Simulation summary

In2GaAlP4 (space group Cm, #8), -2.4% biaxial strain in the (100) plane / PET-OMat-S (machine-learned potential) / energy relative to the unstrained cell 13.11 meV/atom / mean in-plane stress, positive in tension -3.812 GPa
antiperovskite Sr3SnO (space group Pm-3m, #221) / HSE06 / volume 27.4 Å³/atom
Pb2Fe2OS2F2 (space group I4/mmm, #139), -2% biaxial strain in the (001) plane / BEEF-vdW / volume 16.8 Å³/atom
Ge2Si (space group I-4m2, #119) / HSE12s / volume 21.8 Å³/atom
SnZrSe4 (space group I-4, #82) / rev-vdW-DF2 / elastic constant C33 32.31 GPa / elastic constant C44 12.13 GPa / Poisson's ratio (Hill average) 0.297 / longitudinal speed of sound in a polycrystal 2.499 km/s / transverse speed of sound in a polycrystal 1.343 km/s / elastic Debye temperature 141.7 K
RbTlBa2Br6 (space group R3), on the lattice of KTlBa2Br6 / HSE06 / computed smallest direct gap 5.240 eV
W2Ru2CN (space group Pm, #6) / PET-OMat-S (machine-learned potential) / volume 11.8 Å³/atom
CuCdGaS3 (space group Cm, #8), +3% biaxial strain in the (001) plane, other dimensions held / PBE0 / computed smallest direct gap 1.902 eV
Ga2Sc3N5 (space group R3m), on the lattice of Ga2Al3N5 / PBEsol (remark: without LO-TO splitting) / highest zone-center phonon 868 cm-1
VCu2Al (space group Fm-3m, #225) / PBEsol / lowest optical phonon at the zone centre (negative if imaginary) 151.8 cm⁻¹ / reflectance at 589 nm 41.21 % / refractive index at 193 nm 1.330 / extinction coefficient at 193 nm 2.540
Ba3Ca2As4 (space group C2/m, #12) / SOGGA11-X / computed band gap 1.94 eV
Th2NPO (space group P3m1, #156) / r2SCAN / volume 19.4 Å³/atom